compound; symmetry; system; measured; theory; remark; result
LaYSiN2O2; P3m1; at the lattice parameters of LaYCN2O2; -; LAK; -; computed direct gap Eg,dir 1.580 eV
NaCuSe; P6_3/mmc; -; -; DFT-r2SCAN; -; computed direct gap Eg,dir 0.497 eV
Cd2SiGeP3As; P1; -; -; DFT-HSE06; -; computed direct gap Eg,dir 1.909 eV
HgCl2; Cmc2_1; at the lattice parameters of HgBr2; unstrained HgCl2 (Pnma): band gap = 4.4 eV; HSE06@PBE; -; computed direct gap Eg,dir 4.319 eV
CO2; R-3c; at 1 GPa; -; r2SCAN+rVV10; -; computed direct gap Eg,dir 7.331 eV
NaBaHgBi; F-43m; biaxially strained by +0.5% in the (111) plane; -; LMBJ; -; computed direct gap Eg,dir 1.184 eV
Cs2GeCl5Br; I4mm; -1.5% strain applied along the [001] axis; -; DFT-HSE06; -; "computed direct gap Eg,dir 3.252 eV; E_strain 0.261 meV atom⁻¹; uniaxial stress (tension positive) -0.143 GPa"
C8H8N18O8; P-1; biaxially strained by +1% in the (001) plane; -; PBE0; -; computed direct gap Eg,dir 3.704 eV
CsKTi2O12I2; C2; biaxially strained by +2.4% in the (001) plane, cell otherwise fixed; -; GW (G0W0@PBE); -; computed direct gap Eg,dir 4.179 eV
hexagonal WSi2; -; +1% strain applied along the [0001] axis; -; DFT-PBEsol; doubtful: the gap is so narrow that the bands may be crossed or inverted; computed direct gap Eg,dir 0.668 eV
Zr3PtS8; P-3m1; -; -; HSE06+D3(BJ); -; computed direct gap Eg,dir 2.021 eV
Mg4Zn4S7Se; P3m1; -; -; DFT-HSE06; -; "computed direct gap Eg,dir 3.136 eV; hole effective mass (harmonic mean over directions) 0.670 m₀"
ZrGe2Si3N8; Cc; -; -; DFT-HSE06; -; computed direct gap Eg,dir 4.446 eV
W3MoO12; I4mm; biaxially strained by -1% in the (110) plane; -; GW (G0W0@r2SCAN); -; computed direct gap Eg,dir 1.130 eV
ZrSn2Se6; P-3m1; -; -; r2SCAN+D3(BJ); -; computed direct gap Eg,dir 1.215 eV
Ge2Bi2S5; P-3m1; biaxially strained by +2.4% in the (0001) plane, cell otherwise fixed; -; DFT-HSE06; -; "computed direct gap Eg,dir 1.167 eV; median energy of optical transitions 3.274 eV"